Simulation summary

According to ωB97X-D3(BJ), the product complex of the gas-phase protolysis MgCp2 + HCl → MgCpCl + CpH (singlet) has a Mg-C internuclear distance for the bond broken in going from reactants to products of 2.62 angstrom, a Mg-C Mayer bond order (bond broken by the reaction) of 0.26, a H-Cl internuclear distance for the bond broken in going from reactants to products of 2.83 angstrom, a H-Cl Mayer bond order (bond broken by the reaction) of 0.00, a r(Mg–Cl) for the bond made in the reaction of 2.22 angstrom and a Mg-Cl Mayer bond order (bond formed by the reaction) of 0.89.